Calculations on the Sc(Cu) defect in Cu2O in Pn-3m, No. 224 with r2SCAN meta-GGA yield a Bader charge of the Sc atom in charge state +2 of 1.96 e, a Bader charge of the Sc atom in charge state +1 of 1.95 e and a Bader charge of the Sc atom in charge state 0 of 1.94 e.

With r2SCAN meta-GGA, we obtain for the Sc(W) defect in WO3 in P21/c, No. 14 (remark: this charge state isn't settled) a Bader charge of the Sc atom in charge state +2 of 2.12 e, a Bader charge of the Sc atom in charge state +1 of 2.13 e, a Bader charge of the Sc atom in charge state 0 of 2.14 e and a Bader charge of the Sc atom in charge state -3 of 2.16 e.

With r2SCAN+rVV10, we obtain for a top Sc atom (originally bonded to 5 F) carrying 1 THF on ScF3(100) at its fivefold site (1.62 nm² cell) (remark: includes a rearrangement of the surface) a Bader partial charge on the scandium atom of 2.27 e, a summed ligand Bader charge of 0.11 e, a displacement of the Sc atom toward the vacuum of 0.11 angstrom, a shortest Sc–surface bond length of 2.00 angstrom and a no. of Sc-surface bonds left of 5.